Simulation summary

At the mBJ level, Co$_{4}$Nb$_{2}$Ta$_{2}$SiGe$_{3}$ (I$\bar{4}$2m) shows an electron effective mass m* of 0.26 mₑ.